compound	symmetry	case	functional	result
Ag2 As1 Bi1 K4	Amm2, orthorhombic	-	PBEsol	mean electron mass 0.23 electron masses
Bi1 Cs1 La1	I4/mmm, tetragonal	-	PBE	volume 47 Å³ per atom
ordered MoSe1.5Te0.5	P3m1, trigonal	-1.5% biaxial strain in the (0001) plane	LDA	volume 20 Å³ per atom
ordered W0.75Mo0.25Te2	Pmm2, orthorhombic	+3% biaxial strain in the (010) plane	rev-vdW-DF2	longest distance from Mo to its first shell of neighbours 2.756 Å; strain normal to the (010) plane -1.500 %